Simulation summary

Cl interstitial near the amorphous SiO2/amorphous InGaZnO4 interface, 0.1 Å from interface 2 in a-InGaZnO4, bonded to 1 O for q = +1 and to 1 In + 1 Si for q = -1 / HSE06 (remark: one site in one model; this method missed its lab check) / defect level (+1/-1) above E_V of a-InGaZnO4 1.48 eV / CTL (+1/-1) depth below the a-InGaZnO4 CBM 1.14 eV / defect level (+1/-1) above E_V of a-SiO2 2.64 eV / CTL (+1/-1) depth below the a-SiO2 CBM 4.83 eV
substitutional N on an O site near the amorphous Al2O3/amorphous InGaZnO4 interface, site with 1 Al, 1 Ga and 1 In neighbors in amorphous InGaZnO4, 0.6 Å away from interface 2 / HISS (remark: one site in one model; the glass itself may hold the carrier; the same calculation in HSE06 missed its lab check) / defect level (0/-1) above E_V of a-InGaZnO4 2.91 eV